DFT results

[transition-state theory on HSE06-D3(BJ)//r2SCAN+rVV10] amorphous SiO₂ film surface with an areal OH density of 4.1/nm², tetrakis(tert-butoxo)hafnium adsorbed on a full inhibitor layer of butylphosphonic acid (bound by BuPO3H2 + OH* → PC4H10O3* + H2O; 3.4 per nm²), 1.45 nm² cell, gas at 10 Pa (remark: not checked against measurements; crowded by its periodic images; one patch of a glass that a learned potential made; the slab has a lower form; with estimated vibrations): log10 of the equilibrium fractional coverage by the intact molecule, ignoring reactions (250 °C) = -8.4